Computed values

rhodium aluminide (Pm-3m, cubic), free-standing 0.8 nm diameter [110] nanowire, modeled as a periodic Al8Rh8 cell of 16 atoms by RPBE on rescaled r²SCAN geometries -> density of states at the Fermi level 0.400 states/(eV atom)
Be-doped wurtzite Al0.75Sc0.25N with 18.8% cation substitution and compensating N vacancies on 6.25% of N sites, cell and ions relaxed to zero stress, one Al27Sc12Be9N45 SQS cell, single ferroelectric domain by r²SCAN (remark: not checked against measurements) -> piezoelectric constant e33 2.51 C/m², piezoelectric constant e31 -0.60 C/m², piezoelectric constant e15 -0.10 C/m², piezoelectric constant e31,f of a clamped film -2.26 C/m²
the gas-phase dissociative ionization e⁻ + i-C3F7I → CF3CFI⁺ + CF3 + 2 e⁻, parent molecule: heptafluoro-2-iodopropane by r²SCAN-D4//ωB97X-D3(BJ) -> thermochemical threshold energy at 0 K 11.98 eV
H-decorated O vacancy near the interface of amorphous HfO2 on amorphous In2O3, at a depth of 1.3 Å in amorphous In2O3 from interface 1 by r²SCAN (remark: one site in one model; a nearby site is lower; a lower state of another sort isn't counted; a lower structure may be missing; the passivant doesn't stay bonded at the defect; its depth differs with its charge; not checked against measurements) -> passivation reaction energy (negative if exothermic) exchanging atoms with H2 molecules (Fermi level at mid-gap of amorphous In2O3) -1.72 eV
gaseous AlF2, name: aluminium difluoride by ωB97X-D3(BJ) -> harmonic wavenumber (mode 1 of 3 in ascending order) 236 cm-1, harmonic wavenumber (mode 2 of 3 in ascending order) 753 cm-1, harmonic wavenumber (mode 3 of 3 in ascending order) 896 cm-1
amorphous InGaZnO4 of low density (4.75 g/cm³), In atom (bonded to 5 O; 2.56 Å from the defect) at an O vacancy (charge +2; the missing O was bonded to 3 In; nearest metals In at 2.2 Å, In at 2.3 Å, In at 2.6 Å, Ga at 3.3 Å and Zn at 3.7 Å) by LAK on r²SCAN geometries (remark: such values missed their lab check, which had only other elements; a learned potential made the glass; includes a lasting rearrangement of the glass) -> quadrupole coupling C_Q of ¹¹⁵In 351 MHz
AuAl (P21/m), randomly placed Au atoms on Al sites, 6.0 per 100 lattice sites, or 12% of the Al sites by GGA-PBEsol (remark: the perfect host distorts too; a cell changed shape, which a film might not allow) -> root-mean-square displacement of the atoms from their lattice sites 0.17 Å, largest principal strain against the perfect crystal at equal volume (in any cell, uncertain by up to 2 points) 3.5 %
amorphous In-Zn oxide (In:Zn = 5:1), O atom (bonded to 3 In; 2.46 Å from the defect) at an O vacancy (charge 0; the missing O was bonded to 4 In; nearest metals In at 2.0 Å, In at 2.1 Å, In at 2.3 Å, In at 2.4 Å and In at 3.5 Å) by LAK on r²SCAN geometries (remark: such values missed their lab check; a learned potential made the glass; it may ionize in a larger cell) -> quadrupole coupling C_Q of ¹⁷O 4.80 MHz
Ti2Cu (I4/mmm, tetragonal), relaxed using the r2SCAN functional by HSE -> ballistic conductance per area (across the (001) plane) 0.312 ×10¹⁵ S/m², ballistic conductance per area (across the (100) plane) 0.449 ×10¹⁵ S/m², ballistic conductance per area (across the (110) plane) 0.467 ×10¹⁵ S/m², ballistic conductance per area (across the (101) plane) 0.441 ×10¹⁵ S/m², ballistic conductance per area (across the (111) plane) 0.464 ×10¹⁵ S/m²
p(2×2) asymmetric-dimer reconstruction of clean Ge(100), surface Ge atom (bonded to 3 Ge; level with the surface's top heavy atom; one of 4 alike) by PBEsol ΔSCF on r²SCAN+rVV10 geometries (remark: a 3p hole stands in for the 3d one) -> core-level Ge 3d5/2 binding energy (from the vacuum level, calibrated to one measured line) 33.37 eV, core-level Ge 3d5/2 binding-energy shift (relative to the substrate's own line) -0.45 eV
m-hafnium dioxide, substitutional Mo on the Hf site, net spin moment: 1 μB for charge +1, 2 μB for charge 0 by DD-r²SCAN (remark: such values missed their lab check) -> vertical emission energy if radiative (electron capture at charge +1) 2.63 eV, vertical photoionization energy (electron release from charge 0) 4.72 eV
magnesium at the (11-21)[1-100] symmetric tilt grain boundary in hcp ruthenium, one Ru atom replaced by solute per 0.84 nm² of GB, 1.9 Å from the boundary plane by r²SCAN (remark: this method missed its lab check) -> segregation energy from a substitutional site in bulk Ru (negative if bound) -0.41 eV
gaseous SO2Br, name: bromodioxosulfur by binary-encounter-Bethe (BEB) theory on Hartree-Fock orbitals with an ωB97M-V threshold (remark: not checked against measurements) -> total electron-impact ionization cross section at 100 eV 8.22 Å², total electron-impact ionization cross section at 200 eV 6.78 Å², total electron-impact ionization cross section at 500 eV 4.09 Å², total electron-impact ionization cross section at 1000 eV 2.51 Å²
wurtzite AlN with Ca on 25% of the cation sites and Si on 25% of the cation sites, stress-free, one quasi-random Al24Ca12Si12N48 cell, single domain by LDA (remark: the same calculation in r2SCAN+rVV10 missed its lab check; functionals disagree widely) -> piezoelectric constant d33 8.8 pm/V, piezoelectric constant d33,f of a clamped film (along c) 5.48 pm/V
NH2/NH-terminated a-Si3N4 (4.3 NH2 nm⁻², 4.3 NH nm⁻²), Mg atom (bonded to 6 C, and to 2 N of the surface) of intact adsorbed MgCp2, at a coverage of 0.86/nm² by HSE06 ΔSCF on r²SCAN+rVV10 geometries (remark: not checked against measurements; one small patch, and a learned potential made the glass; the surface is metastable, as it has a lower form; partly dissociated, with a bond stretched by over 18%) -> core-level Mg 2p3/2 binding-energy shift (relative to Mg bonded to 10 C in gaseous MgCp2) -2.39 eV
MoO2Cl2(a) → MoOCl2(a) + O(a) on the Mo(321) surface with a preadsorbed hydrogen density of 10.8 atoms/nm², simulation cell of 1.11 nm² in the surface plane by harmonic transition-state theory on rev-vdW-DF2 (remark: this method missed its lab check on clean surfaces' barriers; a pose with a barely broken bond is lower; an adsorbed state may be short-lived; it may split as it lands; the layer rearranges into a higher form than its reference, and a lower one may exist; may be too fast, as any rise to the separated fragments isn't counted) -> log10 of the forward rate constant in s⁻¹ (200 °C) 8.4, log10 of the forward rate constant in s⁻¹ (300 °C) 9.3, log10 of the forward rate constant in s⁻¹ (400 °C) 9.9